DFT results

Cu(100) with a quarter monolayer of O by r2SCAN+rVV10 (remark: the added element's arrangement is assumed) => surface d-band centre of Cu, referenced to the Fermi energy -2.58 eV